DFT results

Formula; Symmetry; Case; Method; Remark; Initial-state Si 2p binding-energy shift from the perfect crystal (mean over 3 atoms 2.9 Å from the defect's centre) [eV]; Initial-state Si 2p binding-energy shift from the perfect crystal (mean over 3 atoms 3.1 Å from the defect's centre) [eV]; Initial-state Si 2p binding-energy shift from the perfect crystal (mean over 2 atoms 4.0 Å from the defect's centre) [eV]; Initial-state Si 2p binding-energy shift from the perfect crystal (mean over 3 atoms 4.8 Å from the defect's centre) [eV]; Initial-state Si 2p binding-energy shift from the perfect crystal (mean over 3 atoms 5.0 Å from the defect's centre) [eV]
diamond cubic Si; Fd-3m; Se on Si's site next to Zn on Si's site, charge 0; r²SCAN; "such values missed their lab check; one k-point can split like atoms by about 0.3 eV; the frozen core may make Si's shifts 10 to 20% too large"; -0.72; 0.92; 0.15; -0.19; 0.18